DFT results

compound; case; theory; remark; Δ_rG at 25 °C and gas partial pressures of 1 bar each, with the by-product released as a gas [eV]; Δ_rG at 400 °C and gas partial pressures of 1 bar each, with the by-product released as a gas [eV]; Δ_rG at 900 °C and gas partial pressures of 1 bar each, with the by-product released as a gas [eV]
hydrogenated amorphous silicon carbide (SiC:H) with 42% H (modelled as Si40C44H60); reaction Si-CH3 + CH3OH → Si-OCH3 + CH4 of one molecule with one Si-CH3 bond, at one 1.87 Å bond picked for a low transition state, with the attacked Si bonded to 1 H and 3 C, and the leaving C to 3 H and 1 Si at angles of 107°, 112° and 114° to the bond; r²SCAN+rVV10; "this method missed its lab check on reaction energies; the glass is a bond-switching model"; -1.14; -1.05; -0.92